Calculated properties

## sinoite (disilicon dinitride oxide), Si vacancy defect next to a N vacancy defect, defect charge 0, electron spin 1/2, point symmetry ~C1
DD-PBE0 on HSE06 geometries results
N↑ − N↓ summed over all N atoms: 0.91 electrons
N↑ − N↓ summed over all O atoms: 0.08 electrons
N↑ − N↓ summed over all Si atoms: 0.01 electrons